r2SCAN predicts that a (100) slab of monoclinic Ti4ZrN5 [C2/m] (4.4 Å film) has a work function of 4.09 eV.